DFT results

ωB97M-V//ωB97X-D3(BJ) predicts that the gas-phase dissociation NiCl2(OMe2)⁻ (in loosely held pieces) → NiCl2⁻ + Me2O (remark: not checked against measurements) has a dissociation energy at 0 K of 0.24 eV.
ωB97M-V//ωB97X-D3(BJ) predicts that the gas-phase dissociation GaF3(CO)⁺ (in loosely held pieces) → GaF2(CO)⁺ + F (remark: not checked against measurements; DFT may falsely share the charge between the ion's pieces) has a dissociation energy at 0 K of 1.11 eV.
ωB97M-V//ωB97X-D3(BJ) gives SiCl2(OH)⁻(g) → SiCl2⁻(g) + OH(g) (remark: not checked against measurements) a dissociation energy at 0 K of 5.00 eV.
ωB97M-V//ωB97X-D3(BJ) gives the gas-phase unimolecular decomposition of the SiCl2(NiPr2) cation to SiCl(NiPr2) + Cl⁺ (remark: not checked against measurements) a dissociation energy at 0 K of 9.32 eV.
ωB97M-V//ωB97X-D3(BJ) predicts that the gas-phase dissociation HfCpCl⁻ → HfCp + Cl⁻ (remark: not checked against measurements) has a dissociation energy at 0 K of 2.53 eV.
ωB97M-V//ωB97X-D3(BJ) gives FeF(CO)2⁻(g) → FeF(CO)⁻(g) + CO(g) (remark: not checked against measurements; unsure, as CCSD(T) disagrees; spin-contaminated) a dissociation energy at 0 K of 1.12 eV.
ωB97M-V//ωB97X-D3(BJ) predicts that loss of O⁻ from gaseous HOCO⁻ to give C(OH) (parent molecule: hydroxyformyl radical) (remark: not checked against measurements) has a dissociation energy at 0 K of 6.61 eV.
ωB97M-V//ωB97X-D3(BJ) predicts that the gas-phase dissociation SnF4(PMe3)⁻ → SnF3(PMe3)⁻ (as loosely held pieces) + F (remark: not checked against measurements) has a dissociation energy at 0 K of 2.66 eV.
ωB97M-V//ωB97X-D3(BJ) predicts that the unimolecular decomposition of the isolated CH3OO cation to O2 + CH3⁺ (parent molecule: methylperoxyl radical) (remark: not checked against measurements; the ion is at best metastable) has a dissociation energy at 0 K of 0.96 eV.
ωB97M-V//ωB97X-D3(BJ) predicts that the gas-phase dissociation Htfac⁺ (rearranged) → CF3C(OH)CHC(O)CH2 + H⁺ (parent molecule: trifluoroacetylacetone (enol)) (remark: not checked against measurements) has a dissociation energy at 0 K of 8.21 eV.
ωB97M-V//ωB97X-D3(BJ) predicts that loss of F⁻ from gaseous SO2F2⁻ to give SO2F (remark: not checked against measurements) has a dissociation energy at 0 K of 2.42 eV.
ωB97M-V//ωB97X-D3(BJ) predicts that the gas-phase dissociation MoO2F⁺ → MoOF⁺ + O (remark: not checked against measurements; unsure, as CCSD(T) disagrees) has a dissociation energy at 0 K of 4.85 eV.
ωB97M-V//ωB97X-D3(BJ) predicts that the gas-phase dissociation PtO(OH)2⁺ → Pt(OH)2 + O⁺ (remark: not checked against measurements; a ground state's spin is unsure) has a dissociation energy at 0 K of 7.14 eV.
ωB97M-V//ωB97X-D3(BJ) gives the gas-phase dissociation Hf(SiMe3)Cl3⁻ → Hf(SiMe3)Cl2 + Cl⁻ (remark: not checked against measurements) a dissociation energy at 0 K of 3.10 eV.
ωB97M-V//ωB97X-D3(BJ) predicts that the gas-phase dissociation TiCp(OH)3⁻ → TiCp(OH)2⁻ + OH (remark: not checked against measurements; a ground state's spin is unsure) has a dissociation energy at 0 K of 4.55 eV.
ωB97M-V//ωB97X-D3(BJ) gives the gas-phase dissociation TiCl4(PH3)⁺ (in loosely held pieces) → TiCl3(PH3) + Cl⁺ (remark: not checked against measurements; DFT may falsely share the charge between the ion's pieces) a dissociation energy at 0 K of 6.72 eV.
ωB97M-V//ωB97X-D3(BJ) predicts that the gas-phase dissociation HfH(NMe2)2⁺ → HfH(NMe2)⁺ + NMe2 (remark: not checked against measurements) has a dissociation energy at 0 K of 4.56 eV.
ωB97M-V//ωB97X-D3(BJ) gives the gas-phase dissociation ZnEt(OEt)⁻ → Zn(OEt) + C2H5⁻ (remark: not checked against measurements; the ion is at best metastable) a dissociation energy at 0 K of 3.09 eV.
ωB97M-V//ωB97X-D3(BJ) predicts that the gas-phase dissociation ZrCl3(NMe2)⁻ → ZrCl3 + NMe2⁻ (remark: not checked against measurements) has a dissociation energy at 0 K of 4.44 eV.
ωB97M-V//ωB97X-D3(BJ) gives the gas-phase dissociation HSCH2CH2SH⁻ (in loosely held pieces) → CH2CH2SH + SH⁻ (parent molecule: 1,2-ethanedithiol) (remark: not checked against measurements; the ion is at best metastable) a dissociation energy at 0 K of 0.59 eV.
ωB97M-V//ωB97X-D3(BJ) gives the gas-phase dissociation Me2SO2⁺ → CH3SO2⁺ + CH3 (parent molecule: dimethyl sulfone) (remark: not checked against measurements) a dissociation energy at 0 K of 1.26 eV.
ωB97M-V//ωB97X-D3(BJ) predicts that the gas-phase dissociation GeMe(vinyl)⁻ → GeMe⁻ + C2H3 (remark: not checked against measurements) has a dissociation energy at 0 K of 3.17 eV.
ωB97M-V//ωB97X-D3(BJ) predicts that the gas-phase dissociation IrCp(CO)2⁺ → Ir(CO)2⁺ + Cp (remark: not checked against measurements; a ground state's spin is unsure) has a dissociation energy at 0 K of 5.14 eV.
ωB97M-V//ωB97X-D3(BJ) predicts that the gas-phase dissociation TiEtCl⁻ (rearranged) → TiCl + C2H5⁻ (remark: not checked against measurements; a ground state's spin is unsure) has a dissociation energy at 0 K of 3.46 eV.